Simulation summary

CsNi(CN)2Cl (I4/mmm) was studied in r2SCAN, where its unsigned quadrupole coupling constant (QCC) of Cl equals 17.4 MHz and its highest pure quadrupole resonance frequency of chlorine equals 8.72 MHz.
eta-Ni₂Ti₄N was studied in r2SCAN, where its unsigned quadrupole coupling constant (QCC) of N equals 0.162 MHz and its highest pure quadrupole resonance frequency of nitrogen equals 0.121 MHz.
Within r2SCAN, TiSrN₂ (No. 129) is found to have an unsigned quadrupole coupling constant (QCC) of Ti of 3.66 MHz and a highest pure quadrupole resonance frequency of titanium of 0.784 MHz.
Within r2SCAN, TaZrO₄ (No. 109) is found to have an unsigned quadrupole coupling constant (QCC) of Ta of 579 MHz and a highest pure quadrupole resonance frequency of tantalum of 118 MHz.
PdLaBr (No. 164) was studied in r2SCAN+rVV10, where its unsigned quadrupole coupling constant (QCC) of Br equals 16.8 MHz and its highest pure quadrupole resonance frequency of bromine equals 8.40 MHz.
Within r2SCAN, Ti2InC (R-3m) is found to have an unsigned quadrupole coupling constant (QCC) of In of 470 MHz, a highest pure quadrupole resonance frequency of indium of 78.4 MHz, a zz component of the C electric-field-gradient tensor in its principal axis system of 0.15 ×10²¹ V/m² and an EFG asymmetry (C) of 0.00.
CsZn2(BO3)F2 (R32) was studied in r2SCAN, where its unsigned quadrupole coupling constant (QCC) of Zn equals 6.88 MHz, its highest pure quadrupole resonance frequency of zinc equals 2.06 MHz, its zz component of the B electric-field-gradient tensor in its principal axis system equals 2.58 ×10²¹ V/m², its EFG asymmetry (B) equals 0.00, its unsigned quadrupole coupling constant (QCC) of B equals 2.53 MHz and its highest pure quadrupole resonance frequency of boron equals 1.26 MHz.
Within r2SCAN, CuNa₄KO₂Se (No. 123) is found to have an unsigned quadrupole coupling constant (QCC) of Na of 6.97 MHz, a highest pure quadrupole resonance frequency of sodium of 3.49 MHz, a zz component of the Cu electric-field-gradient tensor in its principal axis system of -9.46 ×10²¹ V/m², an EFG asymmetry (Cu) of 0.00, an unsigned quadrupole coupling constant (QCC) of Cu of 50.3 MHz and a highest pure quadrupole resonance frequency of copper of 25.2 MHz.